Computed values

We ran r²SCAN+rVV10 on a (10-14)-oriented surface of CsNdS2 in R-3m (remark: 4f levels left out) and found that its ionization potential is 4.54 eV.
We ran r²SCAN+rVV10 on a (100)-oriented surface of Ra2AuI3 in P21/m and found that its ionization potential is 5.15 eV.